DFT results

- tetragonal CoBaSi in P4/nmm, No. 129, neutral Ba-site vacancy (V_Ba), supercell size: 24 atoms, reference: pure elements: DFT (PBEsol) defect formation energy 2.30 eV
- Sc6In2N in Fm-3m, neutral N vacancy, 36-atom cell, from the pure elements: optPBE-vdW (remark: doubtful: it includes the strain energy of another functional's geometry) defect formation energy 4.66 eV
- monoclinic ordered Ga0.5Al0.5P0.5Sb0.5 in Pm, No. 6, neutral P-site vacancy (V_P) (site 2 of 3), supercell size: 24 atoms, reference: pure elements: GAM defect formation energy 3.10 eV
- Be2CdZn2Se5 in R3m, neutral Se vacancy (next to 4 Zn), 40-atom cell, from the pure elements: DFT (PBEsol) defect formation energy 3.50 eV